Computed values

Task: estimate the r2SCAN meta-GGA result for MgZr$_6$Sb$_2$ [P$\bar{6}$2m, hexagonal].
Answer: average Bader volume of Mg 6.5 Å³, average Bader volume of Zr 22.1 Å³ and average Bader volume of Sb 31.9 Å³

Task: estimate the r2SCAN meta-GGA result for Sr$_2$MnPd$_3$As$_4$ [P$\bar{4}$m2, tetragonal].
Answer: average Bader volume of Sr 18.4 Å³, average Bader volume of Mn 14.4 Å³, average Bader volume of Pd 20.4 Å³ and average Bader volume of As 22.4 Å³

Task: estimate the r2SCAN meta-GGA result for NiGeAs [Pmn2$_1$, orthorhombic].
Answer: average Bader volume of Ni 12.0 Å³, average Bader volume of Ge 16.5 Å³ and average Bader volume of As 18.4 Å³

Q: What does r2SCAN meta-GGA give for Sc3SeS3 [I4132]?
A: The average Bader volume of Sc is 10.5 Å³, the average Bader volume of Se is 28.1 Å³ and the average Bader volume of S is 29.4 Å³.